Crystal	Symmetry	System	Functional	Remark	Calculated E_gap [eV]
ordered Mo0.5W0.5O3	#99	-3% biaxial strain in the (001) plane, other dimensions held	PBEsol	doubtful: the gap is so narrow that the bands may be crossed or inverted	0.12
PtNi7	#187	+1.5% uniaxial strain along [11-20]	PBEsol	-	0.00
ordered CoGa0.2Al0.8	#123	-	PBEsol	-	0.00
C16H14IN3S2	#1	-	r²SCAN+D3(BJ)	-	2.84
C6H6F8O6	C2/c	at 4 GPa	DD-r²SCANH	-	9.33
Ba3Sn2GeF18	#155	-	r2SCAN	-	6.51
BaAl4	#139	-	LDA	-	0.00
monoclinic benzene (C6H6)	P21/c	at 0.5 GPa	DD-r²SCANH	-	6.91
LuAg2	#191	-	HSE06	-	0.00
La4Y2Ge3Se3	#8	-	HSE06	-	0.00
K4ThS4	#12	-	r2SCAN	-	2.47
Ga6BAs7	#160	on the lattice of Al6BAs7	MS1	-	0.30
PtPdNi2SiGe3	Pm	-2.4% uniaxial strain along [001]	rSCAN	-	0.00
AgC2N3	Pnma	at 6 GPa	M06-HF	-	10.15
SnGe4SSe4	R3m	-	r²SCAN+rVV10	-	0.43
PdO2F5	#1	at 1.5 GPa	PBEsol+DMFT	-	0.00